Task: estimate the MACE-MPA-0 (machine-learned potential) result for Bi2 Fe1 O6 Ru1 (space group R3) ((0001) plane strained biaxially by +2.4%, remaining dimensions unchanged) (remark: not the ground state).
Answer: elastic strain energy 3.528 meV per atom and ⟨σ∥⟩ (tension positive) 3.915 GPa

Task: estimate the CHGNet 0.3.0+D3(BJ) (machine-learned potential) result for Hf1 O6 Si1 Zr1 (space group P2) (uniaxial strain ∥ [010]: +3%).
Answer: elastic strain energy 1.785 meV per atom and σ (uniaxial, tension positive) 0.878 GPa

Task: estimate the PET-OMat-S (machine-learned potential) result for Ge2 N4 Si1 (space group I-42d) (-2.4% equibiaxial strain in (001)).
Answer: elastic strain energy 11.53 meV per atom and ⟨σ∥⟩ (tension positive) -6.802 GPa

Task: estimate the rev-vdW-DF2 result for ordered MoS1.5Se0.5 (space group P21/m) (-1.2% equibiaxial strain in (001)).
Answer: elastic strain energy 4.627 meV per atom and ⟨σ∥⟩ (tension positive) -3.198 GPa

Task: estimate the SevenNet-0 (machine-learned potential) result for Y2Hf2O7 pyrochlore (+2% axial strain along [001] at fixed cross-section).
Answer: elastic strain energy 4.951 meV per atom and σ (uniaxial, tension positive) 5.946 GPa

Task: estimate the PET-OMat-S (machine-learned potential) result for ScVGe4 (space group F222) (-0.5% biaxial strain in the (010) plane).
Answer: elastic strain energy 0.668 meV per atom and ⟨σ∥⟩ (tension positive) -1.282 GPa

Task: estimate the rVV10 result for ordered MoSe0.5Te1.5 (space group P3m1) (uniaxial strain ∥ [0001]: -2%).
Answer: elastic strain energy 1.717 meV per atom and σ (uniaxial, tension positive) -1.137 GPa

Task: estimate the PET-OMat-S (machine-learned potential) result for CrTiCN (space group Cm) (+2.4% shear strain between [001] and [010]).
Answer: elastic strain energy 1.537 meV per atom and σ_shear 2.214 GPa